YAlCO [No. 166] by HSE12 → stiffness matrix element C13 104.6 GPa, stiffness matrix element C33 291.8 GPa, stiffness matrix element C44 123.0 GPa, Poisson's ratio from the Hill-averaged bulk and shear moduli 0.218, aggregate compressional wave velocity V_P 8.485 km s⁻¹, aggregate shear-wave velocity V_S 5.095 km s⁻¹
CdSb2 [No. 96] by PBEsol → stiffness matrix element C13 28.66 GPa, stiffness matrix element C33 57.75 GPa, stiffness matrix element C44 16.18 GPa, Poisson's ratio from the Hill-averaged bulk and shear moduli 0.319, aggregate compressional wave velocity V_P 3.249 km s⁻¹, aggregate shear-wave velocity V_S 1.677 km s⁻¹
Rb2MgCdAs2 [P-4m2] by PBEsol → stiffness matrix element C13 14.18 GPa, stiffness matrix element C33 32.89 GPa, stiffness matrix element C44 11.98 GPa, Poisson's ratio from the Hill-averaged bulk and shear moduli 0.232, aggregate compressional wave velocity V_P 3.259 km s⁻¹, aggregate shear-wave velocity V_S 1.926 km s⁻¹
HfNb2Al [No. 123] by PBEsol → stiffness matrix element C13 92.62 GPa, stiffness matrix element C33 234.4 GPa, stiffness matrix element C44 76.89 GPa, free-carrier plasma energy averaged over all directions 4.211 eV, bare in-plane plasma frequency ω_p,ab 4.174 eV, c-axis unscreened plasma energy 4.285 eV
B4P2AsSb [No. 115] by PBEsol → stiffness matrix element C13 73.75 GPa, stiffness matrix element C33 282.8 GPa, stiffness matrix element C44 143.6 GPa, Poisson's ratio from the Hill-averaged bulk and shear moduli 0.159, empirical Vickers hardness estimate 19.09 GPa, aggregate compressional wave velocity V_P 8.177 km s⁻¹
NiCuGa2 [No. 119] by HSE06 → stiffness matrix element C13 96.51 GPa, stiffness matrix element C33 197.0 GPa, stiffness matrix element C44 48.51 GPa, Poisson's ratio from the Hill-averaged bulk and shear moduli 0.362, aggregate compressional wave velocity V_P 4.693 km s⁻¹, aggregate shear-wave velocity V_S 2.183 km s⁻¹
Nb2RuNi [No. 123] by HSE06 → stiffness matrix element C13 211.5 GPa, stiffness matrix element C33 326.0 GPa, stiffness matrix element C44 90.90 GPa, Poisson's ratio from the Hill-averaged bulk and shear moduli 0.388, aggregate compressional wave velocity V_P 5.586 km s⁻¹, aggregate shear-wave velocity V_S 2.393 km s⁻¹
MgTaPt2 [No. 123] by PBEsol → stiffness matrix element C13 133.3 GPa, stiffness matrix element C33 247.7 GPa, stiffness matrix element C44 120.1 GPa, Poisson's ratio from the Hill-averaged bulk and shear moduli 0.275, aggregate compressional wave velocity V_P 4.421 km s⁻¹, aggregate shear-wave velocity V_S 2.462 km s⁻¹